YSc4Al2N7 in Cm, neutral Y-on-Sc antisite (site 2 of 4), 42-atom cell
functional: r2SCAN meta-GGA
average outward movement of the atoms coordinating the defect site: 0.082 Å
max. displacement of host atoms: 0.497 Å

ordered In0.5Ga0.5S in P-6m2, neutral In_Ga, 32-atom cell
functional: PBE+D3(BJ)
average outward movement of the atoms coordinating the defect site: 0.136 Å
max. displacement of host atoms: 0.162 Å

HfSiC2 in R3m, neutral V_Si, 28-atom cell
functional: GGA-PBEsol
average outward movement of the atoms coordinating the defect site: 0.446 Å
max. displacement of host atoms: 0.535 Å

titanium vanadium oxide TiVO4 in Cmmm, neutral v_O (next to 1 Ti and 2 V), 24-atom cell
functional: GGA-PBE
average outward movement of the atoms coordinating the defect site: 0.342 Å
max. displacement of host atoms: 0.408 Å

Ti-Nb-Al compound Ti2NbAl9 in C2/m, neutral Nb_Ti, 36-atom cell
functional: GGA-PBEsol
average outward movement of the atoms coordinating the defect site: 0.011 Å
max. displacement of host atoms: 0.018 Å

Fe-Co-Ni compound Fe4Co3Ni in I4/mmm, neutral V_Ni, 32-atom cell
functional: GGA-PBE
average outward movement of the atoms coordinating the defect site: -0.105 Å
max. displacement of host atoms: 0.105 Å

Si4CGe3 in R3m, neutral V_Si (site 1 of 4), 32-atom cell
functional: GGA-PBEsol
average outward movement of the atoms coordinating the defect site: -0.323 Å
max. displacement of host atoms: 0.346 Å

copper silver indium sulfide CuAgIn2S4 in P-4m2, neutral In_Cu, 32-atom cell
functional: GGA-PBEsol
average outward movement of the atoms coordinating the defect site: 0.268 Å
max. displacement of host atoms: 0.360 Å

GeBi2Te4 in R3m, neutral V_Te (next to 3 Bi and 3 Ge), 28-atom cell
functional: r2SCAN+rVV10
average outward movement of the atoms coordinating the defect site: -0.089 Å
max. displacement of host atoms: 0.187 Å

potassium tantalum niobium oxide K3Ta2NbO9 in P-3m1, neutral V_Ta, 30-atom cell
functional: GGA-PBE
average outward movement of the atoms coordinating the defect site: 0.194 Å
max. displacement of host atoms: 0.348 Å

2H-copper gallium oxide, neutral V_Ga, 32-atom cell
functional: GGA-PBEsol
average outward movement of the atoms coordinating the defect site: 0.118 Å
max. displacement of host atoms: 0.152 Å

fluorite-type cobalt disilicide in Fm-3m, neutral V_Co, 24-atom cell
functional: GGA-PBE
average outward movement of the atoms coordinating the defect site: -0.023 Å
max. displacement of host atoms: 0.023 Å

BiSbTe3 in P1, neutral Bi_Sb (site 3 of 3), 30-atom cell
functional: PBE+D3(BJ)
average outward movement of the atoms coordinating the defect site: 0.053 Å
max. displacement of host atoms: 0.076 Å

Ga2CS in Cm, neutral V_C, under +3.6% of biaxial strain in the (10-10) plane (on the ordered crystal's own axes), 32-atom cell
functional: GGA-PBEsol
average outward movement of the atoms coordinating the defect site: 0.037 Å
max. displacement of host atoms: 0.258 Å

zirconium tantalum carbide ZrTaC2 in R-3m, neutral V_Ta, 28-atom cell
functional: GGA-PBEsol
average outward movement of the atoms coordinating the defect site: 0.105 Å
max. displacement of host atoms: 0.113 Å

ordered W0.75Mo0.25S0.25Se1.75 in P3m1, neutral V_W (site 3 of 3), 36-atom cell
functional: PBE+D3(BJ)
average outward movement of the atoms coordinating the defect site: 0.007 Å
max. displacement of host atoms: 0.130 Å

stishovite (silicon dioxide), neutral V_O, 24-atom cell
functional: GGA-PBEsol
average outward movement of the atoms coordinating the defect site: -0.049 Å
max. displacement of host atoms: 0.081 Å

copper zinc germanide Cu6ZnGe in P-6m2, neutral Zn_Cu (site 2 of 2), 24-atom cell
functional: GGA-PBEsol
average outward movement of the atoms coordinating the defect site: 0.016 Å
max. displacement of host atoms: 0.078 Å

Al3PAs2 in Cm, neutral As vacancy (site 3 of 4), 36-atom cell
functional: GGA-PBE
average outward movement of the atoms coordinating the defect site: -0.261 Å
max. displacement of host atoms: 0.505 Å

Na2Au in I4/mcm, neutral Au vacancy, 24-atom cell
functional: GGA-PBEsol
average outward movement of the atoms coordinating the defect site: 0.005 Å
max. displacement of host atoms: 0.067 Å

ordered In0.5Al0.25Ga0.25As0.75Sb0.25 in Pm, neutral As_In (next to 2 As and 2 Sb), 32-atom cell
functional: GGA-PBEsol
average outward movement of the atoms coordinating the defect site: -0.018 Å
max. displacement of host atoms: 0.122 Å

GaAlBAs3 in P3m1, neutral V_Ga, 24-atom cell
functional: r2SCAN meta-GGA
average outward movement of the atoms coordinating the defect site: -0.181 Å
max. displacement of host atoms: 0.255 Å

ordered Hf0.5Ti0.5Se2 in P-3m1, neutral V_Se (next to 3 Ti), 24-atom cell
functional: r2SCAN+D3(BJ)
average outward movement of the atoms coordinating the defect site: 0.302 Å
max. displacement of host atoms: 0.322 Å

half-Heusler titanium nickel tin, neutral V_Ni, 24-atom cell
functional: GGA-PBE
average outward movement of the atoms coordinating the defect site: -0.049 Å
max. displacement of host atoms: 0.081 Å

GeSb2S4 in R3m, neutral V_S (site 3 of 4), 28-atom cell
functional: rev-vdW-DF2
average outward movement of the atoms coordinating the defect site: -0.115 Å
max. displacement of host atoms: 0.349 Å

Hf5Al2C3 in R-3m, neutral Al vacancy, 30-atom cell
functional: GGA-PBE
average outward movement of the atoms coordinating the defect site: 0.002 Å
max. displacement of host atoms: 0.050 Å

TaMoS2Se2 in P-6m2, neutral V_S, 24-atom cell
functional: PBE+D3(BJ)
average outward movement of the atoms coordinating the defect site: 0.000 Å
max. displacement of host atoms: 0.082 Å

CuAu-ordered Ga0.5Al0.5As, neutral V_As, 32-atom cell
functional: GGA-PBE
average outward movement of the atoms coordinating the defect site: -0.208 Å
max. displacement of host atoms: 0.383 Å

Ag-Cu-Sn compound Ag3Cu3Sn2 in Pm, neutral Sn_Ag (site 1 of 3), 32-atom cell
functional: r2SCAN meta-GGA
average outward movement of the atoms coordinating the defect site: 0.059 Å
max. displacement of host atoms: 0.140 Å

Mn-Pt-Ni compound MnPt2Ni9 in P2/m, neutral V_Pt, 24-atom cell
functional: GGA-PBEsol
average outward movement of the atoms coordinating the defect site: -0.057 Å
max. displacement of host atoms: 0.074 Å

Cd3Hg3SSe5 in P3m1, neutral S_Hg (site 2 of 3), 36-atom cell
functional: r2SCAN meta-GGA
average outward movement of the atoms coordinating the defect site: -0.050 Å
max. displacement of host atoms: 0.240 Å

moncheite (platinum ditelluride), neutral Pt_Te, 27-atom cell
functional: r2SCAN meta-GGA
average outward movement of the atoms coordinating the defect site: -0.171 Å
max. displacement of host atoms: 0.429 Å